According to a mean-field microkinetic model on r²SCAN+rVV10//rev-vdW-DF2 (worse than guessing on published processes), thermal ALD of Ru on Ru(0001) from Ru(MeCp)2, then CH3CH2OH (doses: 10 Pa for 2 s then 100 Pa for 10 s, with 5 s purges) (remark: this model missed its lab check; the model has no sink for the precursor's carbon, so any that stays limits growth; no growth of Ru, with solid C favoured; that may be false, as this functional puts deposition too far uphill) has a net Ru GPC at 100 °C of 0.00 atoms/nm², a net Ru GPC at 200 °C of 0.00 atoms/nm², a net Ru GPC at 300 °C of 0.00 atoms/nm² and a net Ru GPC at 400 °C of 0.00 atoms/nm².